Relaxed structures from a DFT study of interstitial Ag near the interface of amorphous Al2O3 on amorphous InGa3Zn2O8

They can include metastable forms and reference structures, such as a clean host or a free molecule. Learned potentials proposed many of the starting structures, and made any amorphous part.

A periodic cell (AgAl52Ga30In10O158Zn20, charge +3), relaxed in r2SCAN:
271
Lattice="11 0 0 0 11 0 0 0 25.3497" pbc="T T T"
Ga 8.393 3.722 0.037
O 9.659 5.128 0.177
O 7.912 9.371 0.2
In 2.471 3.882 0.292
O 0.364 10.069 0.278
Zn 7.389 0.245 0.569
Zn 3.633 0.781 0.667
Ga 5.554 5.117 0.922
O 6.099 7.063 0.919
Ga 9.662 9.207 0.919
Ga 3.308 7.312 1.007
O 3.737 5.497 1.068
O 5.752 3.145 1.15
In 0.172 6.263 1.23
O 1.537 7.886 1.243
O 2.971 2.372 1.647
Ag 8.241 6.364 1.56
O 0.238 1.195 1.726
Zn 10.694 3.079 1.724
O 3.361 10.197 1.711
O 8.724 3.223 1.784
Zn 1.501 9.918 1.885
O 6.279 0.358 2.159
O 9.003 10.568 2.155
O 9.948 7.818 2.265
O 0.717 4.572 2.392
Ga 6.035 2.096 2.603
O 4.048 7.821 2.653
O 6.056 5.328 2.814
Ga 10.293 0.457 3.143
Ga 5.722 7.186 3.117
Zn 8.066 4.14 3.305
O 7.355 7.999 3.307
Ga 2.784 2.081 3.419
Ga 3.907 9.969 3.434
In 7.313 10.082 3.471
O 0.424 9.924 3.574
O 4.625 2.521 3.837
O 1.05 6.805 3.905
Ga 10.845 8.161 3.861
O 7.211 2.486 3.982
Zn 4.75 4.54 3.96
O 2.831 0.407 4.086
Ga 1.272 4.885 4.121
Zn 2.93 7.176 4.249
O 10.038 1.838 4.333
O 5.454 9.86 4.397
O 1.76 3.018 4.58
Zn 8.36 7.083 4.609
O 3.13 5.259 4.717
O 8.534 5.253 4.721
O 3.014 8.967 4.94
O 5.193 7.224 5.034
O 8.646 10.705 4.964
Zn 1.65 10.387 5.142
Ga 8.329 1.57 5.192
O 9.86 7.987 5.441
Ga 5.446 2.398 5.553
O 5.815 4.213 5.691
Zn 10.711 2.912 5.846
O 0.515 4.718 5.856
Ga 4.67 8.857 5.915
O 6.672 1.165 6.138
Zn 4.748 5.915 6.334
O 8.798 2.801 6.573
In 2.441 3.826 6.553
In 7.683 4.748 6.605
O 4 2.368 6.73
Zn 10.757 6.263 6.739
In 9.17 9.637 6.718
O 0.566 10.236 6.679
O 4.542 10.435 6.964
O 7.115 9.153 7.184
O 1.393 7.034 7.395
Ga 6.315 10.796 7.352
O 0.938 2.453 7.453
O 9.174 5.789 7.588
O 6.232 6.077 7.602
O 3.661 5.091 7.723
O 4.219 8.035 7.717
Zn 1.453 0.578 7.784
Ga 0.9 8.709 7.788
O 8.913 0.202 8.164
Ga 4.441 1.878 8.441
O 10.132 8.669 8.357
In 8.041 2.13 8.527
Ga 3.859 9.769 8.635
O 6.118 1.114 8.713
O 7.109 4.01 8.745
Zn 2.922 6.719 8.708
In 6.189 7.83 8.79
O 3.135 0.698 8.87
Ga 5.361 4.827 8.868
O 2.039 9.483 8.938
Ga 0.361 2.748 9.231
Zn 8.847 5.116 9.372
O 9.626 3.223 9.558
O 4.518 3.272 9.641
O 5.467 9.667 9.625
O 0.266 0.882 9.728
O 1.631 3.952 9.809
O 4.861 6.29 9.932
O 7.811 7.224 9.942
Ga 9.524 7.868 9.882
Ga 9.597 10.973 9.893
Zn 1.945 0.052 10.379
O 10.146 6.24 10.413
Zn 6.253 0.208 10.581
O 8.183 1.028 10.592
O 2.2 6.922 10.624
Ga 3.1 3.323 10.815
O 9.81 9.441 10.942
In 0.828 5.396 11.214
O 3.025 9.815 11.335
O 2.456 1.74 11.506
In 9.164 2.6 11.707
Ga 4.384 6.377 11.732
Zn 7.805 6.327 11.755
Ga 2.212 8.31 11.895
O 3.521 4.667 12.021
O 5.301 1.032 12.053
O 10.998 3.549 12.053
O 8.165 4.463 12.096
O 6.039 6.937 12.37
Zn 3.68 0.16 12.567
O 10.287 1.045 12.779
Ga 1.065 1.539 12.769
Ga 9.856 9.08 12.808
O 8.476 7.846 12.939
O 3.477 7.466 12.99
O 0.634 8.322 12.964
O 0.739 5.635 13.304
Ga 6.184 1.867 13.394
O 1.949 0.043 13.489
Ga 6.713 8.26 13.515
O 8.033 2.123 13.614
O 5.983 3.681 13.648
Al 0.162 4.069 13.83
Zn 4.099 4.136 13.755
Al 7.819 4.098 13.812
O 6.558 10.052 13.762
O 1.368 2.784 14.029
Al 0.747 7.069 14.261
O 9.715 10.021 14.383
Ga 9.448 0.94 14.561
O 9.538 4.057 14.565
O 7.497 5.606 14.778
Al 3.753 7.507 14.823
O 4.205 5.705 15.007
O 5.528 1.368 15.106
O 5.784 7.615 15.078
O 3.383 9.315 15.079
Al 2.002 10.464 15.13
O 2.105 6.834 15.306
O 10.347 7.283 15.273
Al 6.491 10.852 15.305
O 3.304 3.431 15.505
Al 5.88 5.786 15.615
Al 8.801 6.484 15.689
O 10.561 1.914 15.85
Al 1.499 2.505 15.806
Al 2.545 5.136 15.85
O 8.095 0.364 15.899
O 0.831 4.295 15.878
Al 9.962 8.993 15.861
O 2.308 0.937 16.04
O 0.675 9.653 16.048
O 8.304 8.209 16.079
Al 4.814 2.7 16.151
Al 9.873 3.584 16.356
O 5.854 4.122 16.471
O 5.774 9.812 16.515
Al 6.623 8.214 16.712
Al 4.1 9.377 16.713
O 8.178 2.883 16.927
O 9.058 5.205 16.93
O 4.114 7.66 16.991
O 6.735 6.369 17.176
Al 7.383 4.421 17.34
Al 8.065 1.222 17.457
O 4.371 1.935 17.639
O 2.649 5.307 17.601
O 2.949 10.19 17.656
O 1.622 2.575 17.764
Al 1.179 9.626 17.786
Al 2.745 1.026 17.904
Al 2.949 6.986 18.119
O 10.41 3.495 18.203
O 10.296 9.122 18.196
O 6.632 0.64 18.321
Al 1.289 4.335 18.339
O 1.49 7.962 18.268
O 6.946 8.544 18.442
O 9.453 0.837 18.492
O 0.991 0.234 18.592
Al 0.013 1.827 18.556
O 0.225 5.743 18.65
Al 9.556 5.058 18.947
Al 7.339 6.843 18.907
Al 10.836 7.461 18.97
O 7.606 4.747 19.078
O 9.087 6.861 19.113
Al 5.195 1.568 19.179
Al 6.474 10.075 19.323
Al 9.552 10.279 19.373
O 3.449 0.947 19.662
O 3.598 6.798 19.737
O 4.839 9.325 19.663
O 5.997 2.881 20.147
O 1.977 4.26 20.074
O 6.08 6.441 20.092
O 8.033 10.07 20.23
O 0.56 1.939 20.274
Al 1.121 0.184 20.472
Al 6.224 4.676 20.483
O 5.722 0.411 20.574
Al 5.003 7.809 20.623
O 2.232 9.746 20.609
O 9.862 4.716 20.712
O 0.257 7.476 20.727
Al 3.912 10.506 20.665
Al 3.062 5.498 20.766
O 10.557 10.358 20.79
Al 1.403 3.06 21.295
O 4.488 4.666 21.412
Al 6.607 1.683 21.476
Al 0.179 5.745 21.595
Al 1.851 8.206 21.56
O 8.312 2.184 21.73
O 6.358 8.54 21.666
O 1.926 6.325 21.841
Al 8.831 3.93 21.903
O 3.727 8.144 21.912
Al 7.718 9.586 21.91
O 7.281 4.832 21.981
O 2.836 2.458 22.2
O 1.147 0.436 22.268
O 0.618 4.084 22.459
O 4.012 10.909 22.52
Al 4.257 3.402 22.631
Al 10.745 10.248 22.604
O 9.23 9.08 22.718
O 7.132 0.099 22.798
O 5.742 2.452 22.833
Al 2.606 0.878 23.038
O 10.157 6.028 23.008
O 0.949 8.893 23.044
Al 8.714 1.606 23.412
Al 6.745 5.744 23.417
Al 4.324 7.906 23.518
Al 5.481 10.761 23.532
O 9.275 3.457 23.606
O 5.197 6.431 23.629
Al 9.456 7.513 23.569
O 10.087 0.566 23.85
O 7.776 7.088 23.983
Al 10.867 4.454 24.094
O 5.503 9.108 24.201
O 4.144 3.49 24.392
O 2.162 0.841 24.709
Al 5.77 2.584 24.722
O 2.991 8.067 24.662
O 6.761 4.537 24.782
Al 1.168 8.531 24.797
O 5.262 0.833 24.92
O 7.655 1.924 24.854
O 1.219 5.387 24.93
O 10.41 7.858 25.02
Al 6.755 8.147 25.018
O 0.399 2.886 25.12
Al 0.432 1.001 25.217

A periodic cell (AgAl52Ga30In10O158Zn20, net moment 1 μB), relaxed in r2SCAN:
271
Lattice="11 0 0 0 11 0 0 0 25.3497" pbc="T T T"
Ga 8.391 3.736 0.031
O 9.655 5.118 0.154
O 7.907 9.378 0.179
In 2.464 3.899 0.29
O 0.351 10.069 0.254
Zn 7.443 0.265 0.598
Zn 3.633 0.792 0.663
Ga 5.555 5.14 0.922
O 6.086 7.081 0.919
Ga 9.652 9.204 0.904
Ga 3.297 7.324 0.994
O 5.751 3.16 1.144
O 3.735 5.511 1.056
In 0.15 6.26 1.222
O 1.522 7.891 1.223
O 2.976 2.385 1.64
Ag 8.236 6.311 1.598
O 0.246 1.181 1.716
Zn 10.695 3.069 1.706
O 3.344 10.201 1.689
O 8.723 3.196 1.771
Zn 1.481 9.934 1.867
O 6.272 0.38 2.149
O 8.982 10.593 2.123
O 9.931 7.835 2.252
O 0.71 4.563 2.379
Ga 6.027 2.118 2.602
O 4.028 7.84 2.643
O 6.036 5.348 2.815
Ga 10.276 0.466 3.132
Ga 5.707 7.206 3.112
Zn 8.119 4.132 3.309
O 7.332 8.028 3.318
Ga 2.78 2.088 3.414
Ga 3.881 9.959 3.415
In 7.288 10.103 3.48
O 0.404 9.932 3.558
O 4.621 2.535 3.84
Ga 10.834 8.162 3.85
O 1.04 6.805 3.875
O 7.208 2.508 3.978
Zn 4.749 4.563 3.978
O 2.816 0.406 4.063
Ga 1.258 4.877 4.108
O 10.024 1.865 4.306
Zn 2.921 7.171 4.254
O 5.421 9.883 4.394
O 1.744 3.004 4.576
Zn 8.346 7.091 4.596
O 3.101 5.249 4.694
O 8.541 5.26 4.729
O 2.981 8.972 4.935
O 8.652 10.723 4.947
O 5.15 7.234 5.022
Zn 1.627 10.403 5.128
Ga 8.326 1.588 5.187
O 9.856 7.988 5.438
Ga 5.443 2.421 5.558
O 5.822 4.231 5.703
Zn 10.714 2.914 5.838
O 0.503 4.722 5.839
Ga 4.639 8.867 5.905
O 6.663 1.17 6.12
Zn 4.764 5.932 6.358
In 2.434 3.85 6.544
O 8.795 2.809 6.573
In 7.694 4.784 6.631
O 3.996 2.382 6.733
Zn 10.735 6.274 6.71
In 9.166 9.647 6.712
O 0.541 10.242 6.666
O 4.523 10.447 6.96
O 7.105 9.171 7.175
Ga 6.298 10.809 7.337
O 1.377 7.037 7.399
O 0.937 2.45 7.451
O 9.178 5.812 7.628
O 6.236 6.089 7.639
O 3.65 5.095 7.74
O 4.202 8.049 7.723
Zn 1.466 0.573 7.77
Ga 0.886 8.711 7.774
O 8.913 0.21 8.172
Ga 4.438 1.902 8.446
O 10.127 8.698 8.383
In 8.042 2.135 8.525
Ga 3.85 9.781 8.633
O 6.114 1.123 8.706
Zn 2.897 6.712 8.707
O 7.109 4.006 8.779
In 6.18 7.851 8.784
O 3.137 0.721 8.886
Ga 5.36 4.848 8.88
O 2.02 9.528 8.903
Ga 0.362 2.739 9.224
Zn 8.84 5.093 9.372
O 9.63 3.216 9.574
O 5.449 9.681 9.632
O 4.52 3.284 9.662
O 0.258 0.887 9.757
O 1.617 3.954 9.829
Ga 9.504 7.877 9.885
Ga 9.595 10.963 9.898
O 4.84 6.305 9.959
O 7.773 7.327 9.997
Zn 1.934 0.048 10.375
O 10.053 6.239 10.495
Zn 6.259 0.212 10.572
O 8.179 1.018 10.61
O 2.102 6.936 10.605
Ga 3.092 3.335 10.823
O 9.824 9.443 10.973
In 0.778 5.393 11.216
O 3.007 9.802 11.328
O 2.465 1.743 11.521
In 9.164 2.595 11.713
Zn 7.864 6.324 11.748
Ga 4.442 6.365 11.766
Ga 2.203 8.291 11.888
O 3.534 4.671 12.038
O 5.309 1.015 12.068
O 10.998 3.539 12.077
O 8.156 4.442 12.116
O 6.084 6.896 12.417
Zn 3.67 0.154 12.547
O 10.287 1.037 12.804
Ga 1.066 1.534 12.775
Ga 9.869 9.085 12.835
O 3.493 7.465 12.98
O 8.509 7.829 12.988
O 0.644 8.328 12.998
O 0.714 5.64 13.316
Ga 6.186 1.85 13.409
O 1.953 0.04 13.501
Ga 6.744 8.236 13.541
O 8.032 2.107 13.639
O 5.979 3.66 13.686
Al 0.168 4.064 13.85
Zn 4.097 4.12 13.765
Al 7.817 4.088 13.823
O 6.575 10.03 13.784
O 1.377 2.776 14.037
Al 0.74 7.068 14.28
O 9.719 10.013 14.423
Ga 9.452 0.93 14.578
O 9.537 4.045 14.579
O 7.497 5.597 14.794
Al 3.762 7.505 14.819
O 4.21 5.7 15.01
O 5.529 1.351 15.125
O 5.785 7.608 15.096
O 3.398 9.309 15.092
Al 2.019 10.466 15.141
O 2.115 6.831 15.3
O 10.357 7.278 15.317
Al 6.494 10.836 15.321
O 3.312 3.429 15.516
Al 5.881 5.78 15.629
Al 8.801 6.481 15.704
Al 1.504 2.51 15.812
O 8.093 0.355 15.918
O 10.564 1.913 15.863
O 0.84 4.299 15.859
Al 2.549 5.138 15.855
Al 9.972 8.989 15.919
O 2.313 0.947 16.046
O 8.299 8.202 16.087
O 0.693 9.652 16.05
Al 4.819 2.693 16.162
Al 9.862 3.575 16.368
O 5.849 4.119 16.491
O 5.774 9.8 16.528
Al 6.624 8.204 16.732
Al 4.103 9.361 16.739
O 8.164 2.874 16.931
O 9.049 5.191 16.929
O 4.114 7.646 17.008
O 6.735 6.36 17.187
Al 7.382 4.418 17.356
Al 8.055 1.217 17.472
O 4.37 1.931 17.65
O 2.658 5.303 17.603
O 2.944 10.191 17.649
O 1.625 2.586 17.767
Al 1.188 9.623 17.788
Al 2.742 1.022 17.906
Al 2.946 6.98 18.142
O 10.401 3.486 18.2
O 10.286 9.126 18.16
O 6.623 0.63 18.326
O 1.487 7.96 18.258
Al 1.296 4.348 18.36
O 9.456 0.84 18.487
O 6.952 8.537 18.454
O 0.989 0.239 18.582
Al 0.014 1.83 18.555
O 0.22 5.74 18.601
Al 9.568 5.067 18.947
Al 7.346 6.841 18.926
Al 10.845 7.444 18.996
O 7.612 4.733 19.088
O 9.085 6.856 19.101
Al 5.189 1.551 19.193
Al 6.467 10.058 19.349
Al 9.555 10.279 19.365
O 4.818 9.325 19.623
O 3.441 0.931 19.666
O 3.582 6.799 19.756
O 5.994 2.871 20.145
O 1.985 4.272 20.085
O 6.068 6.425 20.079
O 8.043 10.098 20.22
O 0.572 1.946 20.267
Al 1.126 0.187 20.469
Al 6.218 4.67 20.486
O 5.717 0.403 20.577
Al 5.02 7.825 20.619
O 2.212 9.737 20.593
O 9.888 4.717 20.702
O 0.267 7.479 20.722
Al 3.897 10.468 20.666
Al 3.056 5.517 20.814
O 10.557 10.38 20.777
Al 1.398 3.074 21.299
O 4.496 4.659 21.41
Al 6.612 1.671 21.482
Al 1.834 8.163 21.541
Al 0.217 5.784 21.596
O 6.369 8.55 21.622
O 8.313 2.197 21.72
Al 8.851 3.953 21.898
O 1.962 6.304 21.925
O 3.731 8.189 21.891
Al 7.709 9.581 21.891
O 7.287 4.84 21.976
O 2.836 2.46 22.194
O 1.149 0.438 22.262
O 0.611 4.081 22.465
O 4.011 10.915 22.514
Al 4.255 3.403 22.63
Al 10.744 10.242 22.588
O 9.223 9.085 22.705
O 7.124 0.107 22.781
O 5.745 2.461 22.826
Al 2.607 0.879 23.032
O 10.147 6.027 22.991
O 0.943 8.895 23.032
Al 8.721 1.625 23.404
Al 6.734 5.752 23.408
Al 4.317 7.911 23.496
Al 5.48 10.759 23.531
O 9.275 3.456 23.597
O 5.187 6.435 23.618
Al 9.447 7.512 23.552
O 10.085 0.571 23.832
O 7.766 7.093 23.975
Al 10.871 4.46 24.1
O 5.491 9.112 24.201
O 4.137 3.49 24.386
O 2.986 8.076 24.646
O 2.161 0.833 24.701
Al 5.769 2.593 24.719
O 7.654 1.927 24.844
O 6.752 4.536 24.765
Al 1.16 8.524 24.781
O 5.248 0.848 24.903
O 1.215 5.396 24.937
O 10.399 7.858 25.002
Al 6.745 8.151 25.014
O 0.403 2.876 25.108
Al 0.432 1.001 25.205

A periodic cell (AgAl52Ga30In10O158Zn20, charge +2, net moment 1 μB), relaxed in r2SCAN:
271
Lattice="11 0 0 0 11 0 0 0 25.3497" pbc="T T T"
Ga 8.396 3.816 0.071
O 7.857 9.36 0.192
In 2.457 3.843 0.328
O 0.381 10.059 0.298
Zn 7.223 0.218 0.515
O 9.239 5.488 0.504
Zn 3.635 0.727 0.66
Ga 5.531 5.104 0.912
O 6.119 7.028 0.901
Ga 9.64 9.254 0.853
O 3.71 5.475 1.043
Ga 3.263 7.274 1.009
O 5.734 3.144 1.16
In 0.094 6.233 1.222
O 1.498 7.829 1.26
O 2.979 2.322 1.659
O 3.328 10.163 1.743
O 0.248 1.16 1.752
Zn 10.702 3.026 1.779
O 8.752 3.23 1.793
Ag 8.149 6.717 1.778
Zn 1.468 9.822 1.936
O 9.004 10.551 2.15
O 6.244 0.384 2.179
O 9.93 7.848 2.229
O 0.712 4.56 2.408
Ga 6.06 2.133 2.621
O 3.982 7.759 2.685
O 5.982 5.328 2.812
Ga 10.291 0.418 3.168
Ga 5.645 7.163 3.151
Zn 8.112 4.218 3.31
O 7.299 8.006 3.252
Ga 2.794 2.047 3.432
In 7.314 10.106 3.439
Ga 3.906 9.984 3.458
O 0.37 9.843 3.618
O 4.632 2.501 3.856
Ga 10.615 8.114 3.932
O 7.248 2.547 3.968
Zn 4.708 4.525 3.984
O 0.873 6.793 4.008
O 2.804 0.378 4.126
Ga 1.25 4.866 4.147
Zn 2.736 7.216 4.221
O 10.063 1.835 4.336
O 5.467 9.841 4.382
O 1.828 3.038 4.591
O 3.115 5.356 4.694
O 8.367 5.407 4.725
O 8.638 10.736 4.937
Zn 7.797 7.21 5.025
O 3.069 8.927 4.966
O 5.533 7.24 5.12
Zn 1.63 10.306 5.148
Ga 8.319 1.595 5.171
O 9.577 7.998 5.451
Ga 5.407 2.392 5.588
O 5.772 4.202 5.718
Zn 10.713 2.857 5.888
O 0.498 4.662 5.878
Ga 4.734 8.843 5.932
O 6.655 1.16 6.107
Zn 4.741 5.929 6.34
O 8.789 2.786 6.579
In 2.417 3.809 6.596
In 7.668 4.725 6.623
Zn 10.709 6.21 6.747
In 9.168 9.677 6.723
O 0.5 10.192 6.654
O 3.974 2.352 6.764
O 4.542 10.435 6.95
O 7.087 9.146 7.122
Ga 6.309 10.803 7.349
O 1.347 7.016 7.373
O 0.939 2.39 7.472
O 9.138 5.773 7.617
O 6.219 6.067 7.636
O 3.626 5.096 7.725
O 4.206 8.031 7.713
Zn 1.444 0.5 7.817
Ga 0.851 8.673 7.795
O 8.885 0.193 8.189
O 10.1 8.686 8.394
Ga 4.444 1.887 8.475
In 8.044 2.129 8.553
Ga 3.853 9.78 8.623
O 6.124 1.12 8.706
Zn 2.878 6.696 8.71
O 7.096 3.989 8.771
In 6.167 7.82 8.803
O 2.007 9.558 8.843
O 3.16 0.695 8.904
Ga 5.35 4.84 8.879
Ga 0.364 2.718 9.248
Zn 8.815 5.09 9.383
O 9.632 3.204 9.572
O 5.477 9.68 9.592
O 0.259 0.858 9.743
O 4.51 3.29 9.657
O 1.616 3.95 9.807
Ga 9.493 7.873 9.91
Ga 9.59 10.954 9.918
O 4.824 6.296 9.956
O 7.769 7.296 9.989
Zn 1.952 0.059 10.4
O 10.052 6.226 10.472
Zn 6.263 0.198 10.582
O 8.182 1.018 10.61
O 2.054 6.95 10.561
Ga 3.084 3.339 10.827
O 9.815 9.439 10.979
In 0.771 5.388 11.216
O 3.026 9.776 11.289
O 2.453 1.744 11.502
In 9.172 2.591 11.735
Zn 7.877 6.32 11.773
Ga 4.465 6.353 11.777
Ga 2.201 8.279 11.872
O 3.53 4.674 12.031
O 5.304 1.006 12.053
O 0.012 3.533 12.068
O 8.165 4.439 12.105
O 6.098 6.908 12.406
Zn 3.692 0.109 12.551
O 10.296 1.024 12.797
Ga 1.074 1.527 12.778
Ga 9.878 9.092 12.855
O 3.494 7.458 12.955
O 8.518 7.837 12.977
O 0.648 8.327 12.982
O 0.707 5.643 13.305
Ga 6.186 1.849 13.396
O 1.966 0.024 13.472
Ga 6.756 8.245 13.544
O 8.034 2.102 13.624
O 5.983 3.662 13.655
Zn 4.103 4.118 13.762
Al 7.819 4.089 13.819
O 6.581 10.042 13.764
Al 0.178 4.066 13.86
O 1.386 2.771 14.03
Al 0.74 7.072 14.275
O 9.732 10.015 14.44
Ga 9.458 0.927 14.586
O 9.539 4.031 14.571
O 7.505 5.602 14.785
Al 3.769 7.506 14.803
O 4.221 5.705 14.993
O 5.531 1.356 15.108
O 5.792 7.615 15.086
O 3.416 9.314 15.064
Al 2.03 10.462 15.122
O 2.124 6.835 15.28
O 10.364 7.28 15.318
Al 6.5 10.844 15.307
O 3.319 3.434 15.508
Al 5.888 5.789 15.623
Al 8.807 6.485 15.704
Al 1.521 2.509 15.805
O 0.846 4.302 15.84
Al 2.557 5.145 15.841
O 8.092 0.367 15.912
O 10.571 1.911 15.869
Al 9.986 8.986 15.947
O 2.328 0.941 16.026
O 0.72 9.638 16.036
O 8.303 8.205 16.082
Al 4.829 2.7 16.152
Al 9.864 3.577 16.369
O 5.861 4.125 16.477
O 5.787 9.81 16.517
Al 6.633 8.214 16.729
Al 4.117 9.367 16.711
O 8.169 2.88 16.942
O 9.059 5.196 16.928
O 4.122 7.654 16.993
O 6.739 6.37 17.186
Al 7.388 4.428 17.354
Al 8.06 1.22 17.469
O 4.385 1.937 17.639
O 2.658 5.314 17.587
O 2.969 10.188 17.644
O 1.636 2.579 17.747
Al 1.215 9.616 17.769
Al 2.761 1.018 17.888
Al 2.964 6.984 18.135
O 10.287 9.12 18.122
O 10.414 3.487 18.201
O 6.631 0.637 18.339
O 1.496 7.956 18.265
Al 1.315 4.341 18.351
O 9.459 0.829 18.482
Al 0.023 1.817 18.522
O 6.959 8.552 18.453
O 1.002 0.224 18.566
O 0.242 5.723 18.671
Al 7.361 6.855 18.918
Al 9.572 5.061 18.971
Al 10.856 7.442 18.994
O 7.611 4.758 19.089
O 9.1 6.86 19.095
Al 5.202 1.562 19.184
Al 9.559 10.262 19.346
Al 6.485 10.074 19.354
O 3.474 0.938 19.656
O 3.618 6.799 19.746
O 4.846 9.35 19.66
O 2.064 4.235 20.045
O 6.003 2.916 20.125
O 6.11 6.47 20.12
O 0.588 1.926 20.234
O 8.056 10.076 20.231
Al 1.118 0.172 20.454
Al 6.243 4.71 20.488
O 5.769 0.448 20.617
Al 5.027 7.844 20.642
O 2.225 9.741 20.598
O 9.852 4.731 20.745
O 0.256 7.502 20.731
Al 3.898 10.486 20.665
Al 3.081 5.512 20.795
O 10.559 10.36 20.764
Al 1.465 3.034 21.227
Al 6.614 1.785 21.439
O 4.519 4.68 21.447
Al 1.837 8.159 21.535
Al 0.211 5.797 21.563
O 6.333 8.602 21.7
O 8.316 2.22 21.842
O 1.957 6.282 21.889
O 3.717 8.16 21.906
Al 7.742 9.55 21.896
Al 8.864 3.969 21.995
O 7.281 4.827 22.001
O 2.861 2.433 22.182
O 1.136 0.439 22.257
O 0.653 4.027 22.383
O 4.013 10.904 22.512
Al 4.254 3.398 22.639
Al 10.758 10.219 22.575
O 9.254 9.051 22.699
O 5.737 2.44 22.836
O 7.223 0.065 22.884
Al 2.6 0.863 23.027
O 10.237 6.009 23.04
O 0.968 8.895 23.041
Al 8.571 1.379 23.434
Al 6.721 5.74 23.42
Al 4.29 7.926 23.515
Al 5.494 10.744 23.494
Al 9.471 7.479 23.553
O 9.307 3.637 23.735
O 5.208 6.485 23.703
O 10.07 0.519 23.863
O 7.774 7.087 23.922
Al -0.001 4.335 23.976
O 5.448 9.128 24.238
O 4.124 3.465 24.4
O 2.167 0.814 24.704
Al 5.785 2.597 24.726
O 2.962 8.052 24.68
O 6.713 4.515 24.773
Al 1.152 8.524 24.788
O 5.286 0.814 24.912
O 7.643 1.941 24.867
Al 6.719 8.115 24.944
O 1.121 5.315 24.979
O 10.398 7.889 25.002
O 0.414 2.847 25.124
Al 0.435 0.967 25.229
